Computed values

SnNiLa2O6 (P2_1/c), +1.5% (001) biaxial strain / MACE-MPA-0 (machine-learned potential) / strain energy: 3.776 meV/atom / mean in-plane stress (negative in compression): 3.002 GPa
tetragonal TiPbO3 (P4mm), -1.6% (110) biaxial strain / PET-MAD-S 1.6 (machine-learned potential) / strain energy: 3.897 meV/atom / mean in-plane stress (negative in compression): -3.071 GPa
Al4GaIn2P7 (Imm2), (001) biaxial strain, ε∥ = +1%, ε⊥ = 0 / MACE-MPA-0 (machine-learned potential) / strain energy: 2.587 meV/atom / mean in-plane stress (negative in compression): 1.822 GPa
Al3Ga3In2N8 (Pm), -1% (100) biaxial strain / PBEsol / strain energy: 2.377 meV/atom / mean in-plane stress (negative in compression): -3.079 GPa
NbCuO3 (R-3c), +1% (0001) biaxial strain / PBE / strain energy: 1.909 meV/atom
AlGaBAs3 (P3m1), -0.8% (0001) biaxial strain / PBE / strain energy: 1.337 meV/atom / mean in-plane stress (negative in compression): -1.333 GPa
W4Se7Te (P3m1), +1% (0001) biaxial strain / PET-OMAD-S+D3(BJ) (machine-learned potential) / strain energy: 2.779 meV/atom / mean in-plane stress (negative in compression): 2.303 GPa
SnZnCdO4 (Imma), +1.6% (010) biaxial strain / PET-MAD-S 1.6 (machine-learned potential) / strain energy: 4.566 meV/atom / mean in-plane stress (negative in compression): 3.517 GPa
NbZr2HfO8 (P-4m2), (110) biaxial strain, ε∥ = +3%, ε⊥ = 0 / PBEsol / strain energy: 24.59 meV/atom / mean in-plane stress (negative in compression): 11.46 GPa
C15b SnCu4Mg, -2% [110] uniaxial strain / PET-OMat-S (machine-learned potential) / strain energy: 2.680 meV/atom / uniaxial tensile stress (negative in compression): -3.008 GPa
luzonite-type In3GaAs4 (P-43m), +3% biaxial strain in the (001) plane, other dimensions held / PBE / strain energy: 16.88 meV/atom / mean in-plane stress (negative in compression): 2.965 GPa
ZnMg3Te4 (Cmmm), under uniaxial strain of +3% in the [001] direction, other dimensions fixed / r2SCAN / strain energy: 5.845 meV/atom / uniaxial tensile stress (negative in compression): 2.353 GPa
WMoS4 (P-6m2), +1.5% uniaxial strain along [0001], other dimensions held / GFN1-xTB (tight binding) (remark: doubtful: it relaxed to a cell whose proportions differ from the given one's by over 8%) / strain energy: 0.940 meV/atom / uniaxial tensile stress (negative in compression): 1.099 GPa
wurtzite CdSe, +1.5% (0001) biaxial strain / vdW-DF-C09 / strain energy: 3.082 meV/atom / mean in-plane stress (negative in compression): 1.112 GPa
CoFe8Mn3 (R32), -0.75% [1-100] uniaxial strain / PET-OMat-S (machine-learned potential) / strain energy: 0.649 meV/atom / uniaxial tensile stress (negative in compression): -2.627 GPa
Si11GeN16 (P1), -1% uniaxial strain along [001] / GFN1-xTB (tight binding) / strain energy: 0.845 meV/atom / uniaxial tensile stress (negative in compression): -2.335 GPa
Ta2SrBaO6 (P4/mmm), -0.8% [100] uniaxial strain / PBE / strain energy: 0.719 meV/atom / uniaxial tensile stress (negative in compression): -2.263 GPa
wurtzite GaAs (P6_3mc), +2.4% (0001) biaxial strain / PBE / strain energy: 11.88 meV/atom / mean in-plane stress (negative in compression): 3.138 GPa
ReO3-type WO3, (001) biaxial strain, ε∥ = +1%, ε⊥ = 0 / rSCAN / strain energy: 5.348 meV/atom / mean in-plane stress (negative in compression): 6.731 GPa
Sn4S5Se3, nanosheet, uniaxial strain εyy = -1%, y in-plane and ⊥ shortest lattice vector / LDA / strain energy: 0.973 meV/atom / uniaxial stress as force per unit width (positive for tension): -0.706 N/m
SiO2 (P6_222), +4.5% [11-20]/[1-100] shear strain / PET-OMAD-S (machine-learned potential) / strain energy: 4.542 meV/atom / tangential stress: 2.323 GPa
rutile SnO2 (P42/mnm), -1.2% biaxial strain in the (110) plane / PET-MAD-S 1.6 (machine-learned potential) / strain energy: 6.214 meV/atom / mean in-plane stress (negative in compression): -6.947 GPa
GaInCu2Se4 (I-4), +4.5% [001] uniaxial strain / PBEsol / strain energy: 6.426 meV/atom / uniaxial tensile stress (negative in compression): 2.153 GPa
Ni8CoFe3 (Pmmm), (001) biaxial strain, ε∥ = -3.6%, ε⊥ = 0 / MACE-MPA-0 (machine-learned potential) / strain energy: 47.45 meV/atom / mean in-plane stress (negative in compression): -21.23 GPa
MoW2Si6 (C2/m), +1.5% (001) biaxial strain / PET-MAD-S 1.6 (machine-learned potential) / strain energy: 8.646 meV/atom / mean in-plane stress (negative in compression): 6.667 GPa
ScInN2 (P4/mmm), +3% uniaxial strain along [001] / SevenNet-0 (machine-learned potential) / strain energy: 6.632 meV/atom / uniaxial tensile stress (negative in compression): 5.702 GPa
SnGeSi2O8 (C2), +1% (010) biaxial strain / PBE / strain energy: 0.097 meV/atom / mean in-plane stress (negative in compression): 0.381 GPa
ZnS (P6_3mc), +2.25% [1-100]/[0001] shear strain / PBE / strain energy: 0.918 meV/atom / tangential stress: 0.648 GPa
Fe3Ag3Ga2 (Pmmm), +2.25% shear strain between [010] and [001] / PET-OMat-S (machine-learned potential) / strain energy: 1.246 meV/atom / tangential stress: 1.177 GPa
Sn2GeSi7 (Imm2), +4.5% shear strain between [001] and [100] / PET-MAD-S 1.6 (machine-learned potential) / strain energy: 7.492 meV/atom / tangential stress: 2.369 GPa
NbZr2AlO8 (I-4), -3% [001] uniaxial strain / r2SCAN / strain energy: 9.847 meV/atom / uniaxial tensile stress (negative in compression): -9.818 GPa
NbTa2K3O9 (P4/mmm), +6.75% [100]/[001] shear strain / PBEsol / strain energy: 17.71 meV/atom / tangential stress: 6.668 GPa